First-principles data

With HSE06, we obtain for Zn on Si's site next to interstitial C in diamond cubic Si (space group Fd-3m) (charge -1, spin 1/2, about C2v symmetry, nucleus: Si with 1 C at 1.80 Å and 3 Si at 2.33 to 2.46 Å, 1.8 Å from the atom with the most spin, mean of 2 alike) (remark: a lower, rearranged state exists; the isotropic part lacks core polarization) an isotropic ²⁹Si hyperfine coupling a of 32.8 MHz and an axial ²⁹Si hyperfine coupling b (A∥ = a + 2b) of -0.64 MHz.
With PBEsol on HSE06 geometries, we obtain for Zn on the Si site (ZnSi) in 4H-SiC (4H polytype, charge +1, spin 3/2, on the hexagonal site of Si, about C3v symmetry, nucleus: Si with 4 C at 1.87 to 1.89 Å, 1.87 Å from the atom with the most spin, mean of 3 alike) (remark: the isotropic part lacks core polarization) an isotropic ²⁹Si hyperfine coupling a of 4.02 MHz and an axial ²⁹Si hyperfine coupling b (A∥ = a + 2b) of -0.49 MHz.